Computed values

Formula & System & Functional & Remark & Result \\
\hline
ZB indium arsenide & zirconium-on-indium substitution & DD-RSH-CAM & - & minimum Zr–As interatomic distance in charge state +1 2.60 Å; distance of the Zr atom from the lattice site, charge +1 0.11 Å \\
amorphous InGaZnO4 of low density (5.24 g/cm³) & Ga atom (bonded to 4 O at 1.81 to 1.89 Å), defect-free, quenched sample 6 & LAK on r2SCAN geometries & such values missed their lab check; a learned potential made the glass & C_Q(⁷¹Ga) 13.7 MHz \\
SiBr₂ on the silicon-terminated (021) surface of C49-phase TiSi₂ (lattice parameters a < c < b) & - & RPBE//rev-vdW-DF2 & the same calculation in rev-vdW-DF2 missed its lab check; some starts fell apart, so it may be short-lived & binding energy to the surface (negative if bound) -1.46 eV; E_form (ref. HBr(g), SiH₄(g), H₂(g)) -1.60 eV \\
hydroxylated monoclinic ZrO₂ (1̄11) surface with a bridging OH density of 4.5 nm⁻² & trichloro(cyclopentadienyl)hafnium adsorbed, lateral cell area 1.33 nm², under 10 Pa of gas & transition-state theory on optB88-vdW//r2SCAN+rVV10 & not checked against measurements; includes a rearrangement of the surface & log10 of the equilibrium fractional coverage of the molecular (non-dissociated) precursor state at 250 °C, ignoring its reactions 0.0 \\